crystal & case & method & remark & result \\
\hline
planar layered-hexagonal AlN, constrained flat & epitaxially strained to the (0001) plane of the wurtzite phase at -3% biaxial strain & r²SCAN+rVV10 & not checked against measurements & relative energy with respect to the wurtzite film 707.7 meV per formula unit \\
a-HfO2 slab with 6.7 surface OH per nm² & reaction [C6H5S]* + HfCl4 → Cl* + [C6H5S]HfCl3 at a full inhibitor layer of benzenethiol (bound by PhSH + OH* → C6H5S* + H2O; 4.2 per nm²), less one molecule per cell,, slab cell with a surface area of 1.19 nm² & rev-vdW-DF2//r²SCAN+rVV10 & not checked against measurements; one patch of a glass that a learned potential made & E(separated products) − E(separated reactants) 0.11 eV \\
Pr-doped polar orthorhombic ZrO2 (Pca2₁) with Pr on 6.25% of cation sites and charge-compensating vacancies on 1.56% of O sites & fully relaxed Zr30Pr2O63 supercell, one special quasi-random structure & DFT-LDA & not checked against measurements & BH 211 GPa; VRH shear modulus 98 GPa \\
gaseous WCl3 & name: tungsten trichloride & ωB97X-D3(BJ) & - & harmonic vibrational frequency of mode 1 of 6 (ascending order) 73 cm⁻¹; harmonic vibrational frequency of mode 2 of 6 (ascending order) 98 cm⁻¹; harmonic vibrational frequency of mode 3 of 6 (ascending order) 98 cm⁻¹; harmonic vibrational frequency of mode 4 of 6 (ascending order) 406 cm⁻¹; harmonic vibrational frequency of mode 5 of 6 (ascending order) 428 cm⁻¹; harmonic vibrational frequency of mode 6 of 6 (ascending order) 428 cm⁻¹ \\
gas-phase ligand-exchange TS for MoOCl4 + AlH3 → MoH(O)Cl3 + AlH2Cl & elementary reaction 2 of 2 in the spin-singlet route & ωB97X-V & - & Mo–Cl separation for the bond that undergoes scission in the reaction 2.70 angstrom; Mo-Cl MBO (bond broken on reaction) 0.48; Al–H separation for the bond that undergoes scission in the reaction 1.93 angstrom; Al-H MBO (bond broken on reaction) 0.19; Mo-H bond distance (bond that forms during the reaction) 1.72 angstrom; Mo-H MBO (bond formed on reaction) 0.72 \\
Sn at the coincidence interface of Mo(110) with Al-terminated α-Al2O3(0001) & substituting on the most compressed Mo site, one solute atom per 0.77 nm², matched at 11:4 surface cells, rotated by 7.1°, Al2O3 strained by 2.4% and -3.9% & r2SCAN meta-GGA & not checked against measurements; an idealized interface, with no sites tried inside the Al2O3; the cell's two interfaces act on each other across the thin layer & segregation energy ΔE_seg from a bulk Mo substitutional site (negative if bound) 0.94 eV \\
reaction N2* → 2 N* on Si-terminated hexagonal MoSi2(10-11) & - & harmonic transition-state theory on r²SCAN+rVV10//rev-vdW-DF2 & the same calculation in rev-vdW-DF2 missed its lab check on barriers & log10 of the backward rate constant in site⁻¹ s⁻¹ at 300 °C and unit coverages -0.3; reactive sticking coefficient at 300 °C (log10) -8.7 \\
a single Mo adatom on Cu(100) with Ir in a quarter of its top layer & - & r²SCAN+rVV10 & the adatom is metastable, as it's lower once it enters or rearranges the surface; functionals disagree on its spin; the added element's arrangement is assumed & minimum adatom–Ir distance in the ground-state adsorption geometry 2.31 angstrom; adatom height at the lowest-energy site, relative to the outermost atom of the clean surface 1.74 angstrom; Bader charge in the ground-state adsorption site 0.55 e; abs(μ_spin) on the adatom (Hirshfeld, lowest site) 2.64 μB \\
atomic N on the mono-Cl Ge(100) 2×1 dimer surface & adsorbate surface density 0.78 × 10¹⁸ m⁻² & rev-vdW-DF2//r²SCAN+rVV10 & not checked against measurements; distant slab atoms move, so it may depend on the cell's size; a bond of the surface opens & adsorption energy E_ads (negative = exothermic) -4.04 eV; ΔE_ads relative to ½ N2(g) 1.12 eV \\
gas-phase negative ion formation via e⁻ + ZrOBr2 → ZrBr2⁻ + O & - & PBE0-D3(BJ)//ωB97X-D3(BJ) & not checked against measurements; a ground state's spin is unsure & 0 K thermochemical limit for the reaction 6.05 eV \\
gas-phase reaction CH3N(CH3)CHCHN(CH3)CH3 → 2 CH3N(CH)CH3 & - & r²SCAN-D4//PBE0-D3(BJ) & not checked against measurements & enthalpy of reaction at 298 K 376.1 kJ mol⁻¹ \\
4H-silicon carbide & pair made of a nitrogen substitutional on carbon and a nitrogen interstitial (N_C–N_i), polytype: 4H, site: C (k), charge: +1, electron spin: 1/2, symmetry: ~Cs & r²SCAN on HSE06 geometries & - & net unpaired spin on all carbon atoms combined 0.81 electrons; net unpaired spin on all nitrogen atoms combined 0.08 electrons; net unpaired spin on all silicon atoms combined 0.11 electrons \\
pair of neutral O and Ta atoms in vacuum & zero of energy at infinitely separated atoms, lowest electronic state obtained & scalar-relativistic CCSD(T) & not checked against measurements & interatomic potential at 0.5 Å 852.8 eV; interatomic potential at 0.6 Å 464.4 eV; interatomic potential at 0.7 Å 256.6 eV \\
an isolated pair of neutral Ta and W atoms & lowest electronic state found, spin-unrestricted & scalar-relativistic ωB97M-V & unlike r2SCAN's & twice the total spin projection (2S_z) at 0.45 Å 3; twice the total spin projection (2S_z) at 0.5 Å 3; twice the total spin projection (2S_z) at 2 Å 3 \\
methyl-functionalized amorphous SiO2 (model of SiOCH) with 2.8 Si-CH3/nm² and 1.4 OH/nm² & reaction O-H* + SiH2(NEt2)2 → O-SiH2(NEt2)* + HNEt2 (SiH2(NEt2)2 = bis(diethylamino)silane) at a full inhibitor layer of (dimethylamino)trimethylsilane (bound by SiMe3(NMe2) + H* → SiC3H9* + C2H7N; 0.7 per nm²), cell footprint 1.45 nm², gas pressure set to 10 Pa & transition-state theory on ωB97M-V//r²SCAN+rVV10 & not checked against measurements; a higher saddle may lie on the way; an unconfirmed saddle; one patch of a glass that a learned potential made; the by-product is still bonded; the slab may have a lower form; with estimated vibrations & log10 of the backward rate constant (s⁻¹) at 250 °C 3.6 \\
SiCl4 adsorbed on fluorinated hexagonal La2O3(0001), with 15.0 F per nm² & non-dissociative adsorption, θ = 0.83 nm⁻² & ωB97M-V//r²SCAN+rVV10 & not checked against measurements; one of several forms of this termination; the surface is metastable, as it has a lower form & adsorption energy E_ads (negative = exothermic) -0.64 eV \\
interstitial B at the coincidence interface of tetragonal MoSi2(110) with Ta-terminated WC-type TaN(0001) & one solute atom per 0.71 nm², matched at 4:9 surface cells, rotated by 0.1°, TaN strained by 2.8% and 2.5% & r2SCAN meta-GGA & this method missed its lab check; an idealized interface, with no sites tried inside the TaN; the host has moments that may be an artifact; the conductor would break within itself first & solute-induced change in the work of separation per solute atom in the Rice-Wang model, solute on the MoSi2 side after fracture (negative = embrittling) 0.30 eV; segregation-induced change in W_sep per unit area (solute staying on the MoSi2 fracture surface) 0.07 J m-2 \\
non-crystalline InGaZnO4 & O atom (bonded to 1 In, 1 Ga and 1 Zn; 3.03 Å from the defect) at an O vacancy holding two H (charge +2; as one H on metal and a hydroxyl; the missing O was bonded to 1 In, 1 Ga and 1 Zn; nearest metals Zn at 1.9 Å, Ga at 2.0 Å, In at 2.5 Å, Ga at 2.7 Å and Ga at 3.1 Å) & r2SCAN meta-GGA & such values missed their lab check; a learned potential made the glass & ¹⁷O quadrupole coupling constant (C_Q) -3.85 MHz; asymmetry parameter η of the electric field gradient tensor 0.77 \\
Sn-alloyed polar Pca2₁ HfO2 with Sn on 6.25% of cation sites & fully relaxed Hf30Sn2O64 supercell, one special quasi-random structure & r²SCAN+rVV10 & - & cell volume divided by the number of cation sites 33.12 Å3; mean polar shift of the anions from ideal fluorite positions 0.281 angstrom \\
gaseous GeMe2Cl2 & name: dichlorodimethylgermane & PBE0-D3(BJ)//ωB97X-D3(BJ) & not checked against measurements & first vertical ionization energy 10.32 eV; IP_ad 9.93 eV; adiabatic electron affinity 0.65 eV; anion VDE 2.64 eV \\
amorphous indium zinc oxide with an atomic In:Zn ratio of 1:3 & Zn atom (bonded to 4 O; 2.31 Å from the defect) at an O vacancy (charge +2; the missing O was bonded to 1 In and 3 Zn; nearest metals Zn at 2.0 Å, Zn at 2.3 Å, In at 2.6 Å, Zn at 2.7 Å and Zn at 3.3 Å) & LAK on r²SCAN geometries & such values missed their lab check; a learned potential made the glass & ⁶⁷Zn NMR quadrupolar coupling parameter C_Q 41.9 MHz \\
interstitial oxygen in amorphous indium zinc oxide (In:Zn = 5:1) & at a site where it rests at charge 0 as a peroxide ion, with O bonded to Zn at 1.98 Å, Zn at 2.05 Å, In at 2.22 Å, and O bonded to Zn at 2.01 Å, In at 2.42 Å, In at 2.44 Å & r2SCAN meta-GGA & a learned potential made the glass; not checked against measurements, and a related check on crystals missed; a single hole may be bound too weakly; one site in one model; includes a lasting rearrangement of the glass & U_eff -0.78 eV \\
Ge(OEt)4 adsorbed on hydroxylated α-Al2O3(0001), with 15.3 bridging OH per nm² & non-dissociative adsorption, θ = 0.73 nm⁻² & r²SCAN+rVV10 & - & Bader charge on the adsorbate (net, positive for electron loss) 0.01 e; change in vacuum level on adsorption -0.41 eV \\
bare monoclinic-phase ZrO2 (-111) substrate & Cl atom (in ClMoO2; bonded to Mo) of the adsorbed product of the step MoO2Cl2 → MoO2Cl* + Cl*, adsorbed at a surface density of 0.75 × 10¹⁴ per cm² & r²SCAN on r²SCAN+rVV10 geometries & the product may have lower forms & ground-state q_Bader(Cl) -0.46 e; Q_Bader of Cl (final state, incl. core-hole charge) 0.14 e; number of electrons gained by the adsorbate on core-hole formation from Bader analysis, which overestimates the charge transfer 0.33 \\